[r2SCAN+rVV10] amorphous SiOCN with 11% H (modelled as Si40O40N18C10H14), one Kr atom, at one cell's lowest site, centred 2.87 Å from the nearest atom of the undisturbed glass, closest contact Kr to H 2.81 Å (remark: not checked against measurements; the glass is a bond-switching model): insertion energy (from the gas phase, negative when bound) = -0.35 eV, ZPE correction to the solution energy = 0.01 eV
[PBEsol on r2SCAN geometries] MoP (molybdenum phosphide) (P-6m2), copper-on-phosphorus substitution, element-rich limits at μi = μi(pure element) or where a vacancy formation energy reaches zero, other compounds neglected (remark: not checked against measurements): Cu impurity formation energy in the Mo-rich limit, referenced to bulk Cu = 1.13 eV, Cu impurity formation energy in the P-rich limit, referenced to bulk Cu = 2.66 eV
[optB86b-vdW on r2SCAN geometries] NiAl (nickel monoaluminide) (Pm-3m), manganese-on-aluminum substitution (remark: not checked against measurements): heat of solution of manganese (references: bulk Mn and bulk Al) = 1.19 eV
[PBE0-D3(BJ) on r2SCAN+rVV10 geometries] OSG (SiCOH) with two methyl groups per three Si atoms (modeled as Si27C18O45H54), one Xe atom, lowest-energy solute site in one amorphous cell, centred 2.69 Å from the nearest atom of the solute-free host, minimum solute–host separation r(Xe–H) = 2.98 Å (remark: not checked against measurements; the glass is a bond-switching model): insertion energy (from the gas phase, negative when bound) = -0.22 eV
[HSE06 on r2SCAN geometries] La interstitial in a-Si3N4, for q = 0, averaged over cells with only the lowest-energy site of each counted (remark: not checked against measurements; a learned potential made the glass; the guest binds to a flaw of the glass in some cells; charge or spin leaves the guest in some cells): solution energy relative to a free La atom = -5.03 eV
[r2SCAN on r2SCAN+rVV10 geometries] amorphous hydrogenated silicon carbonitride (a-SiCN:H) containing 21 at.% hydrogen (Si46N32C26H28 model), one NO molecule, lowest-energy solute site in one amorphous cell, centred 2.16 Å from the nearest atom of the solute-free host, minimum solute–host separation r(O–H) = 2.21 Å (remark: not checked against measurements; the glass is a bond-switching model; the search can miss sites where the gas takes an electron or reacts; for the intact gas, which may also react with the glass): insertion energy (from the gas phase, negative when bound) = 0.15 eV
[PBEsol on r2SCAN geometries] Mg interstitial in a-MgAl2O4, +2 charge state, Fermi level at the middle of the gap, averaged over supercells using the most stable site in each (remark: not checked against measurements; a learned potential made the glass): incorporation energy with respect to bulk Mg = -1.97 eV, solution energy relative to a free Mg atom = -3.69 eV
[RPBE on rescaled r2SCAN geometries] TiAlN2 (I4_1/amd), V_N–F complex, F next to 3 Al and 3 Ti, including the vacancy's formation, F taken from HF with release of H2, removed N referred to the pure element (remark: not checked against measurements): solution energy E_sol excluding zero-point energy = 2.56 eV, E_sol incl. r2SCAN ZPE = 2.50 eV
[r²SCAN] TaB2 (tantalum diboride) (P6/mmm), copper-on-boron substitution (remark: not checked against measurements; the ideal crystal is unstable in this method): heat of solution of copper (references: bulk Cu and bulk B) = 0.95 eV
[r2SCAN+rVV10] non-crystalline Nb2O5, one Ne atom, lowest-energy solute site in one amorphous cell, centred 2.88 Å from the nearest atom of the solute-free host, minimum solute–host separation r(Ne–O) = 2.89 Å (remark: not checked against measurements; a learned potential made the glass): insertion energy (from the gas phase, negative when bound) = -0.15 eV, ZPE correction to the solution energy = 0.01 eV
[r2SCAN on r2SCAN+rVV10 geometries] phosphosilicate glass with one P to eight Si (modelled as Si32P4O74), one He atom, at one cell's lowest site, centred 2.95 Å from the nearest atom of the undisturbed glass, closest contact He to O 2.96 Å (remark: not checked against measurements; the glass is a bond-switching model): insertion energy (from the gas phase, negative when bound) = 0.00 eV
[optB86b-vdW on r2SCAN geometries] TiSi2 (titanium disilicide) (Fddd), tin-on-titanium substitution, element-rich limits at μi = μi(pure element) or where a vacancy formation energy reaches zero, other compounds neglected (remark: not checked against measurements): Sn impurity formation energy in the Ti-rich limit, referenced to bulk Sn = 4.59 eV, Sn impurity formation energy in the Si-rich limit, referenced to bulk Sn = 2.94 eV
[r2SCAN+rVV10 on r2SCAN geometries] Pb interstitial in carbon-doped oxide (SiCOH) with CH3:Si = 2:3, +1 charge state, Fermi level at the middle of the gap, averaged over supercells using the most stable site in each (remark: not checked against measurements; the glass is a bond-switching model): incorporation energy with respect to bulk Pb = 1.83 eV, solution energy relative to a free Pb atom = -1.27 eV
[PBEsol on rescaled r2SCAN geometries] ZrN (zirconium nitride) (Fm-3m), V_N–F complex, F coordinated by 6 Zr, vacancy formation energy included, F from HF releasing H2, removed N referenced to elemental N (remark: not checked against measurements): solution energy E_sol excluding zero-point energy = 3.17 eV, E_sol incl. r2SCAN ZPE = 3.10 eV
[r²SCAN] Mo (molybdenum) (Im-3m), phosphorus at an interstitial site, energetically favored site, phosphorus surrounded by 6 Mo, supplied by PH3 decomposition giving off H2 (remark: not checked against measurements): solution energy E_sol excluding zero-point energy = 3.91 eV, ZPE-corrected solution energy = 3.75 eV
[r2SCAN+rVV10 on rescaled r2SCAN geometries] Ti2AlC (P63/mmc), interstitial H, most stable site, H taken from H2 gas (remark: not checked against measurements): solution energy E_sol excluding zero-point energy = -0.36 eV, E_sol incl. r2SCAN ZPE = -0.25 eV
[DD-PBE0 on r2SCAN geometries] an extra Cu atom in amorphous WO3, charge +1, Fermi level at mid-gap, mean over cells' lowest sites (remark: not checked against measurements; a learned potential made the glass; the glass settled further in some cells): solution energy relative to a free Cu atom = -5.04 eV
[r²SCAN] interstitial metal impurity, Mg, in hydrogenated amorphous Si with 10 at.% H, +2 charge state, Fermi level at the middle of the gap, averaged over supercells using the most stable site in each (remark: not checked against measurements; a learned potential made the glass; the glass settled further in some cells): incorporation energy with respect to bulk Mg = 0.38 eV, solution energy relative to a free Mg atom = -1.33 eV
[rev-vdW-DF2 on r2SCAN+rVV10 geometries] SiO2 (amorphous, low density), one triplet O2 molecule, site of lowest insertion energy in one supercell, nearest atom of the unperturbed glass 3.14 Å from its center, tightest contact O–O 3.15 Å (remark: not checked against measurements; the glass is a bond-switching model; the search can miss sites where the gas takes an electron or reacts): insertion energy (from the gas phase, negative when bound) = -0.21 eV
[RPBE on r2SCAN geometries] Ti2CN (I4_1/amd), tungsten at an interstitial site, alloy with an ordered atomic arrangement (remark: not checked against measurements; it pushes an atom of Ti off its site): E_sol(W) vs. bulk W = 9.95 eV
[r2SCAN+rVV10 on rescaled r2SCAN geometries] OsAl (Pm-3m), F trapped at a vacancy of Os, F next to 2 Al, including the vacancy's formation, F taken from HF with release of H2, removed Os referred to the pure element (remark: not checked against measurements): solution energy E_sol excluding zero-point energy = 2.28 eV, E_sol incl. r2SCAN ZPE = 2.20 eV
[PBE0-D3(BJ) on r2SCAN+rVV10 geometries] non-crystalline Si2N2O, one N2 molecule, site of lowest insertion energy in one supercell, nearest atom of the unperturbed glass 2.62 Å from its center, tightest contact N–N 2.71 Å (remark: not checked against measurements; a learned potential made the glass; for the intact gas, which may also react with the glass): insertion energy (from the gas phase, negative when bound) = 0.23 eV
[r2SCAN+rVV10] amorphous HfO2, one Ar atom, at one cell's lowest site, centred 0.94 Å from the nearest atom of the undisturbed glass, closest contact Ar to O 2.66 Å (remark: not checked against measurements; a learned potential made the glass; bonds of the glass change): insertion energy (from the gas phase, negative when bound) = 2.12 eV, ZPE correction to the solution energy = 0.03 eV
[r²SCAN] Cu interstitial in a-Ta40W35Si25, initially placed in the largest voids and relaxed, averaged over sites (remark: not checked against measurements; a learned potential made the glass; the glass settled further at some sites): incorporation energy with respect to bulk Cu = 0.42 eV